We ran harmonic transition-state theory on r2SCAN+rVV10//rev-vdW-DF2 on CH3C(C)CH2* → CH3C(C)CH* + H* on Ir(111) (remark: the same calculation in rev-vdW-DF2 missed its lab check on barriers) and found that its log10 of the forward rate constant in s⁻¹ (200 °C) is 7.9, its log10 of the forward rate constant in s⁻¹ (300 °C) is 8.9, its log10 of the forward rate constant in s⁻¹ (400 °C) is 9.5 and its log10 of the backward rate constant in s⁻¹ (300 °C, per site at unit coverages) is 7.2. When SiH2I* → SiH2* + I* on C49 TiSi2(021) (Si-terminated, a < c < b setting) is calculated with harmonic transition-state theory on rev-vdW-DF2 (remark: this method missed its lab check on barriers), the log10 of the forward rate constant in s⁻¹ (200 °C) is 9.5, the log10 of the forward rate constant in s⁻¹ (300 °C) is 10.1, the log10 of the forward rate constant in s⁻¹ (400 °C) is 10.5 and the log10 of the backward rate constant in s⁻¹ (300 °C, per site at unit coverages) is 5.6. We ran harmonic transition-state theory on rev-vdW-DF2 on the reaction Al(C2H5)2(Cp)* → Al(C2H5)2* + (Cp)* on Al/Rh-terminated RhAl(110) (remark: this method missed its lab check on barriers) and found that its log10 of the forward rate constant in s⁻¹ (200 °C) is 7.6, its log10 of the forward rate constant in s⁻¹ (300 °C) is 8.8, its log10 of the forward rate constant in s⁻¹ (400 °C) is 9.7, its log10 of the backward rate constant in s⁻¹ (300 °C, per site at unit coverages) is 7.9 and its log10 of the reaction probability per collision from the gas (300 °C) is 0.0. We ran harmonic transition-state theory on r2SCAN+rVV10//rev-vdW-DF2 on Ti(NH2)(ads) → Ti(NH)(ads) + H(ads) on TiN(100) with mixed N/Ti termination (remark: the same calculation in rev-vdW-DF2 missed its lab check on barriers; the barrier may be too low, as DFT didn't follow the whole path) and found that its log10 of the forward rate constant in s⁻¹ (200 °C) is 4.4, its log10 of the forward rate constant in s⁻¹ (300 °C) is 5.9, its log10 of the forward rate constant in s⁻¹ (400 °C) is 6.9 and its log10 of the backward rate constant in s⁻¹ (300 °C, per site at unit coverages) is 9.1.